Computed values

| crystal | symmetry | system | functional | ΔE_f [eV] |
|---|---|---|---|---|
| PdMo₁₃S₂₆ | R3 | neutral sulfur vacancy defect, S-rich | HSE06+D3 | 1.09 |